{"compound": "β-silicon carbide", "system": "Cr_{Si}, 3C polytype, charge 0, spin 1, about Td symmetry, nucleus: Cr with 4 C at 1.95 Å, part of the defect and with the most spin", "method": "HSE06", "remark": "not checked against measurements", "chromium-53 nuclear quadrupole coupling constant (NQCC) [MHz]": 0.00}
{"compound": "MgO", "space_group": "Fm-3m", "system": "Cr on Mg's site, charge 0, spin 2, about D4h symmetry, nucleus: Cr with 6 O at 2.07 to 2.20 Å, part of the defect and with the most spin", "method": "PBEsol on HSE06 geometries", "remark": "not checked against measurements", "chromium-53 nuclear quadrupole coupling constant (NQCC) [MHz]": -30.2}
{"compound": "anatase TiO2", "space_group": "I41/amd", "system": "Cr on Ti's site, charge +1, spin 1/2, about Cs symmetry, nucleus: Cr with 6 O at 1.63 to 2.07 Å, part of the defect and with the most spin", "method": "HSE06", "remark": "not checked against measurements", "chromium-53 nuclear quadrupole coupling constant (NQCC) [MHz]": -12.9, "asymmetry parameter of the electric-field-gradient (EFG) tensor": 0.18}
{"compound": "wurtzite zinc oxide", "system": "Cr_{Zn}, charge +1, spin 3/2, about Cs symmetry, nucleus: Cr with 4 O at 1.88 to 1.92 Å, part of the defect and with the most spin", "method": "PBEsol on HSE06 geometries", "remark": "not checked against measurements", "chromium-53 nuclear quadrupole coupling constant (NQCC) [MHz]": -20.7}
{"compound": "monoclinic zirconia", "space_group": "P2₁/c", "system": "Cr_{Zr}, charge -1, spin 3/2, about C1 symmetry, nucleus: Cr with 6 O at 1.93 to 2.23 Å, part of the defect and with the most spin", "method": "r2SCAN on HSE06 geometries", "remark": "not checked against measurements", "chromium-53 nuclear quadrupole coupling constant (NQCC) [MHz]": 6.39}
{"compound": "rutile tin dioxide", "system": "Cr_{Sn}, charge -1, spin 3/2, about D2h symmetry, nucleus: Cr with 6 O at 2.02 to 2.03 Å, part of the defect and with the most spin", "method": "PBEsol on HSE06 geometries", "remark": "not checked against measurements; not a gapped ground state in this method", "chromium-53 nuclear quadrupole coupling constant (NQCC) [MHz]": -8.23}